Computed values

wurtzite gallium nitride, substitutional aluminum impurity at the gallium site neighboring a substitutional magnesium impurity at the gallium site (Al_Ga–Mg_Ga), charge 0, spin 1/2, about C1 symmetry, nucleus: Ga with 4 N at 1.91 to 1.96 Å, 1.91 Å from the atom with the most spin, the higher in isotropic coupling's size of 2 such by DD-PBE0 on HSE06 geometries (remark: may not be the lowest state of this charge; not fully relaxed; the cell is far too small for this state) → CQ(⁶⁹Ga) -10.0 MHz, Voronoi spin population of the atom -0.002 electrons
β-Ga2O3 [C2/m], Ge on Ga's site next to Ti on Ga's site, charge +1, spin 1/2, on the Ga site with 4 O at a mean 1.84 Å and the Ga site with 6 O at a mean 2.00 Å, about C1 symmetry, nucleus: Ga with 4 O at 1.83 to 1.87 Å, 3.45 Å from the atom with the most spin by DD-PBE0 on HSE06 geometries → CQ(⁶⁹Ga) 15.9 MHz, Voronoi spin population of the atom 0.001 electrons